Computed values

formula, space group, functional, remark, ΔE_mix vs. Cmcm LaGe and Cmcm LaSi [meV/atom]
La8SiGe7, Cm, vdW-DF-C09, doubtful: it includes the strain energy of another functional's geometry, 2.551